BaScAgTeSe2 (Cmc21) was studied in SG4, where its mixing energy relative to BaScAgSe3 and BaScAgTe3 in the Cmcm structure equals 5.489 meV/atom.